{"compound": "V_O+NH near the interface of amorphous HfO2 on amorphous In2O3", "system": "0.0 Å deep in a-HfO2, measured from interface 1", "method": "TASK", "remark": "one site in one model; a metastable level in HSE06; the glass itself may hold the carrier; the passivant doesn't stay bonded at the defect; its depth differs with its charge; the same calculation in HSE06 missed its lab check", "thermodynamic charge-state transition energy (+2/+1) measured from the valence band top of amorphous In2O3 [eV]": 1.15}